{"compound": "am-InGaZnO4", "system": "O atom (bonded to 2 In and 1 Ga; 1.43 Å from the defect) at interstitial H (charge +1; as a hydroxyl; nearest metals Ga at 2.3 Å, In at 2.7 Å, In at 2.8 Å, Ga at 2.8 Å and In at 3.0 Å)", "method": "HSE06 on r2SCAN geometries", "remark": "such values missed their lab check; a learned potential made the glass", "¹⁷O C_Q [MHz]": 3.43}